HSE predicts that Cd2TaNbO7 (Cm) (remark: doubtful: it includes the strain energy of another functional's geometry) has a mixing energy relative to Cd2Nb2O7 and Cd2Ta2O7 in the C2/m structure of 0.176 meV per atom.